Computed values

According to one-shot HSE06 on r2SCAN+rVV10 orbitals and geometries, an isolated slab with 6 metal-atom layers built from bulk ferroelectric Pca21 ZrO2 in the (101) orientation (polarization along c, per 37 Å² cell: 3 H2O on each side, 1 H⁺ removed from the positive side and added to the negative side) (remark: not checked against measurements; sensitive to the arrangement of H) has a change in ionisation energy from the bare film (from the bulk band edge, mean of both faces) of -0.47 eV.